Calculated properties

[r2SCAN+rVV10] Sc7Ge2Te2 (010) (space group Imm2), t_film = 13.7 Å: density of states within about 0.2 eV of the Fermi level = 0.985 states/eV per atom